DFT results

1. a shorted capacitor of polar (Pca21) Hf0.5Zr0.5O2 (001) between Ti-ended TiN(111) electrodes, 8 cation planes thick, ordered alloy, rock-salt TiN strained to fit the film, abrupt single-domain model, polarization counted from cubic fluorite, polarized from bottom to top, with one added H atom between cation planes 7 and 8 from the bottom, one per 79 Å², neutral cell, planes counted from the interface that the polarization points away from: r2SCAN+rVV10 (remark: not checked against measurements; the film became distorted at an interface) electronic density of states D(E<sub>F</sub>) in cation layer 1 0.22 per eV per cation, electronic density of states D(E<sub>F</sub>) in cation layer 2 0.012 per eV per cation, electronic density of states D(E<sub>F</sub>) in cation layer 3 0.0016 per eV per cation, electronic density of states D(E<sub>F</sub>) in cation layer 4 0.00020 per eV per cation, electronic density of states D(E<sub>F</sub>) in cation layer 5 0.00061 per eV per cation, electronic density of states D(E<sub>F</sub>) in cation layer 6 0.0087 per eV per cation
2. uncovered, distorted (100) face of TaN in its cubic phase, surface Ta atom (bonded to 5 N, and to As of the adsorbate; 0.6 Å below the adsorbate-free surface's top heavy atom) beside intact adsorbed AsH3, coverage 0.65 per nm²: r2SCAN on r2SCAN+rVV10 geometries (remark: the thin slab distorts; the surface is metastable, as it has a lower form; at best metastable, as a reacted form is lower) Bader effective charge of tantalum in the ground state 1.78 e, Bader atomic charge q(Ta) in the core-hole final state, hole charge counted 1.27 e
3. a-In–Ga–Zn–O with cation ratio In:Ga:Zn = 10:1:1, O atom (of a hydroxyl; neighbours In at 2.16 Å (which has 6 O), In at 2.22 Å (5 O), In at 2.46 Å (6 O); H at 0.970 Å; 0.97 Å from the defect) at interstitial H (charge +1; as a hydroxyl; nearest metals In at 2.5 Å, In at 2.6 Å, In at 2.6 Å, In at 2.8 Å and In at 3.1 Å): r2SCAN with half a core hole (remark: such values missed their lab check; a learned potential made the glass; includes a lasting rearrangement of the glass) chemical shift of the O K absorption edge onset vs. the same atom with the defect absent 1.82 eV, O K-edge XANES centroid shift (same atom, with defect minus without) 1.21 eV
4. BaTiO<sub>3</sub>–BaZrO<sub>3</sub> perovskite superlattice with (001) orientation, 3 and 1 cation planes in turn, stress-free, space group Pmc21, pseudocubic axes a ≤ b, single domain at 0 K and fixed strain: DFT (LDA) (remark: the same calculation in r2SCAN+rVV10 missed its lab check; the cell is polar, so this may be a frozen ferroelectric's response) average static dielectric constant 55.9, static dielectric constant along the stacking direction 97.2, ε<sub>a</sub>(0) 35.3, static dielectric constant along b 35.3, c-axis static κ 97.2